1. CsAu4Ga4 in I4/m: r²SCAN atomic volume 22.1 Å³/atom
2. silicon monophosphide (SiP) in R3m: r2SCAN+rVV10 ρ_calc 2.38 g/cm^3, E_compound − E_competing phases -39 meV per atom, cohesive energy 4.35 eV per atom [experimental value: SiP (Cmc21): density 2.4 g/cm³ (powder)]
3. KNiF5 in Pna21, no spin: r²SCAN ρ_calc 3.24 g/cm^3, cohesive energy 3.57 eV per atom
4. GaAl3As4 in P3m1, (11-21) surface: r²SCAN surface energy γ 0.90 J m⁻²
5. Sc2PdGa8 in P4/mmm: r²SCAN ΔE_f -0.50 eV per atom
6. LaLu3Te6 in C2/m: HSE computed lowest direct bandgap 2.09 eV, ρ_calc 6.59 g/cm^3, E_compound − E_competing phases -1 meV per atom
7. LaGa2 in P6/mmm: r²SCAN magnetic moment 0.00 Bohr magnetons per atom
8. CoAl5(BO3)6 in P-1: r²SCAN ΔE_f -2.78 eV per atom
9. V2WRe in P4/mmm: r²SCAN incompressibility 284 GPa
10. CsZnAuTe2 in Cmme: HSE computed lowest direct bandgap 2.73 eV, bandgap calculated with spin–orbit coupling (SOC) 1.99 eV, ρ_calc 6.01 g/cm^3, E_compound − E_competing phases 15 meV per atom
11. rutile tin(IV) oxide in P42/mnm: a model fitted to full electron-phonon transport (PBEsol, on bands fitted to HSE06's) maximum n-type power factor (direction-averaged, from a model fitted to full matrix elements) 4.6 μW/(cm K²)
12. Cs6InGaSb4 in P21/m, (001) surface: r²SCAN surface energy γ 0.14 J m⁻²
13. CrRhMoO6 in P42nm: r2SCAN+U largest local moment 2.34 μB, saturation magnetic polarisation J_s 0.00 T, energy change from FM to the most stable non-FM ordering -9 meV per magnetic atom
14. CrMn4Cu2Al5Si6 in P4mm: r²SCAN incompressibility 182 GPa
15. Mg2Ti3O8 in P-1: PBE0 computed band gap 5.74 eV
16. MgAl4SiP6 in P-421m: r²SCAN ΔE_f -0.66 eV per atom
17. ZrNb2C3 in I4/mmm: r²SCAN atomic volume 11.8 Å³/atom
18. Ge3SiO8 in Cmmm: HSEsol ΔE_f -2.08 eV per atom
19. Li4LuMgP3 in R3m: HSE06 with spin-orbit coupling where it matters, at 300 K electron density-of-states effective mass (HSE06) 1.70 m_e
20. Li5AgB6C6 in R-3m: r²SCAN atomic volume 8.0 Å³/atom
21. PbRe4O12 in Im-3m: r²SCAN incompressibility 251 GPa
22. Co2Ni13 in P-1: r²SCAN largest local moment 2.00 μB, saturation magnetic polarisation J_s 0.97 T, magnitude of the spin polarisation P at the Fermi energy 72 %, energy change from FM to the most stable non-FM ordering 51 meV per magnetic atom
23. Mg2BeN2 in I4/mmm: r²SCAN shear modulus 35 GPa, Young's modulus 94 GPa
24. RbCuSe in P63/mmc, wavelength: 980, thickness: 1500, diameter: 20, bias: 2, gap: HSE06, bands: hse06: HSE06, with r2SCAN's spin-orbit correction computed photodiode band gap 1.31 eV